formula  system  theory  effective coordination number of Gd  mean bond length of Gd [Å]  effective coordination number of Zr  mean bond length of Zr [Å]  effective coordination number of O  mean bond length of O [Å]
polar orthorhombic (Pca21) ZrO2 with Gd on 6.25% of the cation sites and compensating vacancies on 1.56% of the O sites  clamped to the polar phase's (111) plane at +2% biaxial strain, in its own lowest orientation, one quasi-random Zr30Gd2O63 cell  r2SCAN+rVV10  6.9  2.337  6.5  2.151  3.3  2.158